Formula & System & Theory & Remark & Result \\
\hline
clean, stepped (001) surface of silicon (2×1, SB steps, rebonded edge) & reaction AsH2C(CH3)3(g) → AsHC(CH3)3* + H* (dissociative adsorption) at two neighbouring rebonded atoms at a step's foot (bare Si and bare Si), periodic surface cell, 4.73 nm² & r2SCAN+rVV10 & a structure isn't fully relaxed; the steps were kept buckled, though a level form with spins is lower in some methods & d_As-Si (new bond, final state) 2.38 angstrom; d_H-Si (new bond, final state) 1.49 angstrom \\
Cl/Si0.5Ge0.5(100)-(2×1) (two Cl per dimer, one on each atom) & reaction AsH3 → AsH2* + H*, simulation cell cross-section 1.22 nm² & r2SCAN+rVV10 & one random arrangement of the alloy & r(As–Si) for the bond formed, product structure 2.39 angstrom; r(H–Ge) for the bond formed, product structure 1.56 angstrom \\
clean (2×1)-reconstructed Si0.25Ge0.75(001) under −3.0% epitaxial strain, matched to Si & reaction AsH3(g) → AsH2* + H* (dissociative adsorption) at the two atoms of one dimer (bare Si and bare Si), periodic surface cell, 2.36 nm² & r2SCAN+rVV10 & one random arrangement of the alloy & d_As-Si (new bond, final state) 2.38 angstrom; d_H-Si (new bond, final state) 1.49 angstrom \\
clean Si(001)-2×1, with one As atom just under the site & reaction AsH3(g) → AsH2* + H* (dissociative adsorption) at the two atoms of one dimer (bare Si and bare Si), 2.36 nm² cell & r2SCAN+rVV10 & - & d_As-Si (new bond, final state) 2.38 angstrom; d_H-Si (new bond, final state) 1.49 angstrom \\